## amorphous InGaZnO<sub>4</sub> (a-InGaZnO<sub>4</sub>), Zn atom (with a share of the trapped electrons; neighbours O at 1.99, 1.99 and 2.17 Å; nearest metal Ga at 2.43 Å; 4.09 Å from the defect) at interstitial H (charge -1; as a hydroxyl; nearest metals In at 2.5 Å, Ga at 2.6 Å, Ga at 2.7 Å, In at 2.8 Å and Ga at 2.9 Å)
LAK ΔSCF on r2SCAN geometries results
remark: not checked against measurements; a learned potential made the glass; metals trap two of the electrons, and in HSE06 such forms are almost never as stable as charge +1; without the cell's charged background, about 0.2 eV higher per unit of positive charge
core-level Zn 2p binding-energy shift (relative to its element's mean in the defect-free film): 0.10 eV